r²SCAN+rVV10 predicts that C9H14O4S (P-1, no. 2) has a second-order elastic constant C44 of 10.0 GPa, a second-order elastic constant C55 of 7.5 GPa, a second-order elastic constant C66 of 6.4 GPa, a second-order elastic constant C14 of 2.0 GPa, a second-order elastic constant C15 of -0.5 GPa and a second-order elastic constant C16 of 1.5 GPa.
r2SCAN meta-GGA gives Pt3FeY2Si4 (P-4m2, no. 115) a second-order elastic constant C11 of 218 GPa, a second-order elastic constant C12 of 78.4 GPa, a second-order elastic constant C13 of 122 GPa, a second-order elastic constant C33 of 218 GPa, a second-order elastic constant C44 of 72.7 GPa and a second-order elastic constant C66 of 43.4 GPa.
r2SCAN meta-GGA gives PtSc3O (Cmcm, no. 63) a second-order elastic constant C44 of 54.1 GPa, a second-order elastic constant C55 of 74.8 GPa and a second-order elastic constant C66 of 72.4 GPa.
r2SCAN meta-GGA predicts that IrHf2Si2 (P4/mbm, no. 127) has a second-order elastic constant C11 of 372 GPa, a second-order elastic constant C12 of 139 GPa, a second-order elastic constant C13 of 125 GPa, a second-order elastic constant C33 of 282 GPa, a second-order elastic constant C44 of 129 GPa and a second-order elastic constant C66 of 141 GPa.